DFT results

1. CaCu$_{4}$MgSe$_{6}$Si$_{2}$Te$_{2}$ (Cm): PBEsol+D3(BJ) (remark: doubtful: it includes the strain energy of another functional's geometry) energy of mixing ΔE$_{mix}$ (reference states: MgCu$_{2}$SiSe$_{3}$Te and CaCu$_{2}$SiSe$_{3}$Te, both in space group Cm) 9.676 meV atom⁻¹